Computed values

formula  space group  case  functional  result
Fe2 Pd3 Pt1 Rh2  Pmmm  -  DFT (PBEsol)  magnetic moment 1.1 μB/atom
Al1 Au1 Mg3 Pt1 Y3  P-6  -  DFT-LDA  calculated electronic band gap 0.0 eV
Cu1 Ga1 La1 Pd1  R3m  -  DFT (r2SCAN)  atomic volume 20 A^3/atom
Co3 Ir3 Nb2  P-6m2  -  PET-OMat-S (machine-learned potential)  E_f -0.4 eV atom⁻¹
Cd2 S2 Se3 Te1 Zn4  Cm  under uniaxial strain of -1% in the [001] direction  Stillinger-Weber (force field)  atomic volume 24 A^3/atom
Mo1 S3  Pnma  -  DFT-LDA  calculated electronic band gap 0.6 eV
Fe1 Se4  C2/m  -  DFT (PBEsol)  E_f -0.2 eV atom⁻¹
Y2NiZn  P21/m  +0.8% uniaxial strain along [001]  DFT (r2SCAN)  longest center-to-vertex distance in the Y coordination polyhedron 3.136 Å; average Poisson strain -0.289 %